DFT results

DFT-PBEsol gives a neutral Ba antisite on the Ca site (Ba(Ca)) in ordered Ba0.5Sr0.25Ca0.25 [F-43m, #216] (32-atom supercell, referenced to the pure elements) a formation energy of 0.00 eV.